crystal; symmetry; system; functional; remark; result
Sr2ZrAlO6; #225; -; PBEsol; -; resistivity ρ at 300 K 34.4 μΩ·cm
TiNbNi2Zn2; #164; P = 5 GPa; r²SCAN; without LO-TO splitting; top zone-centre optical mode 333 cm⁻¹
VCoSi; #189; -; HSE06; -; net magnetization 0.88 Bohr magnetons per atom
K3As; P63/mmc; on the lattice of K3P; HSE06; -; "⟨d_NN⟩ 3.310 angstrom; As-site bond length averaged over the 11 nearest neighbours 3.520 angstrom"
TiIrRhIn; #119; (001) biaxial strain, ε = -0.5%; PET-OMAD-S (machine-learned potential); -; lowest q = 0 optical phonon frequency ν_opt (minus sign if imaginary) 138.6 cm⁻¹
HfPtPdAu; #119; -; PET-OMAD-S (machine-learned potential); -; ΔH_f -0.84 eV atom⁻¹
CoIr5Ni3; #157; -; r²SCAN; -; net magnetization 0.52 Bohr magnetons per atom
CsNaPdH2; #107; (001) biaxial strain, ε = +1.5%; LDA; -; V/N 20.6 Å³/atom
lead pyroantimonate; #74; -; DD-RSH-CAM; -; calculated direct band gap 4.111 eV
Ta2VRh; #123; -; rSCAN; -; V/N 15.7 Å³/atom
MoSiC2; #160; -; LAK; doubtful: it includes the strain energy of another functional's geometry; ΔH_f 0.27 eV atom⁻¹
CaPdGa2Pb; #107; -; r²SCAN; without LO-TO splitting; top zone-centre optical mode 189 cm⁻¹
La6Sc2SO; Fm-3m; -; r²SCAN; -; "density of electronic states g(E) within roughly 0.4 eV on either side of the Fermi level 1.182 states/eV per atom; frequency of the highest optical mode at Γ in the computed cell 324.3 cm⁻¹"
BiInSb2Se6; #8; -; optB86b-vdW; doubtful: it includes the strain energy of another functional's geometry; ΔH_f -0.35 eV atom⁻¹
Y2Ag; #140; -; optB88-vdW; -; density of electronic states g(E) within roughly 0.2 eV on either side of the Fermi level 1.919 states/eV per atom
Ag2AlBSe4; #82; -; r²SCAN; -; "G_VRH 17.84 GPa; E_VRH 49.27 GPa; single-crystal elastic constant C11 94.65 GPa; single-crystal elastic constant C12 57.84 GPa; single-crystal elastic constant C13 59.21 GPa"
BaY2Si6; #166; -; r²SCAN-L; -; V/N 20.9 Å³/atom
Cd4BeTe5; #160; [0001] axis strained uniaxially by -1%; HSE06; -; calculated E_g 1.80 eV
LaHBrI; #160; P = 1 GPa; HSE06+BSE; doubtful; "binding energy E_bind of the lowest momentum-direct exciton 0.441 eV; photon energy of the first optically allowed exciton resonance 3.978 eV; n(589 nm) with excitonic effects 2.377"
Ta3MoRu4Au4; Imm2; -; HSE06; -; ΔH_f -0.14 eV atom⁻¹
KNaTa2O6; Fm-3m; -; MACE-MPA-0+D3(BJ) (machine-learned potential); -; "speed of sound (longitudinal, polycrystalline) 7.005 km s⁻¹; transverse wave speed c_T in a polycrystalline solid 4.030 km s⁻¹; Debye temperature Θ_D from the average sound velocity 571.5 K"
Ta2AlC MAX phase; -; (10-10) biaxial strain, ε = +1.2%; HSE06; -; "density of electronic states g(E) within roughly 0.2 eV on either side of the Fermi level 0.286 states/eV per atom; elastic strain energy 5.010 meV/atom; avg. in-plane stress (+ = tension) 4.447 GPa"
In3YSb2Te6; Cm; -; N12-SX; -; "hole conductivity effective mass (directional harmonic mean) 0.783 m_0; ΔE_mix vs. R3m InYTe2 and R3m InSbTe2 0.207 meV/atom"
Cs2CdTe2; Ibam; -; r²SCAN; doubtful; hole conductivity effective mass (directional harmonic mean) 1.457 m_0
Ca2Sn3Al; #1; -; HSE06; -; calculated E_g 0.00 eV
ordered Mg0.75Cd0.25Te; #215; -; PBEsol; without LO-TO splitting; top zone-centre optical mode 266 cm⁻¹
TaP; I41md; -; optB88-vdW; -; lowest q = 0 optical phonon frequency ν_opt (minus sign if imaginary) 137.5 cm⁻¹
cubic Laves phase NbCr2; -; -; SG4; without LO-TO splitting; top zone-centre optical mode 421 cm⁻¹
VRuRhPt; #47; -; r²SCAN-L; -; "density of electronic states g(E) within roughly 0.2 eV on either side of the Fermi level 0.621 states/eV per atom; ⟨v_F⟩ 4.539 10⁵ m/s"
InSn2Te3; #164; -; LDA; doubtful: it includes the strain energy of another functional's geometry; ΔH_f -0.27 eV atom⁻¹
YTlTeS; #12; -; LDA; doubtful: it includes the strain energy of another functional's geometry; ΔH_f -1.30 eV atom⁻¹
AlB4N5; #160; -; PET-MAD-S 1.6 (machine-learned potential); -; V/N 6.8 Å³/atom